Calculated properties

crystal; space group; system; method; distance from C to its nearest atom (in the bulk) [Å]; Löwdin charge of C (in the bulk) [e]
molybdenum; Im-3m, no. 229; C interstitial at the 1/2⟨111⟩ screw dislocation, b = 1/2⟨111⟩, line direction ⟨111⟩, defect spacing of 8.1 Å along the line; PBEsol; 1.95; -0.71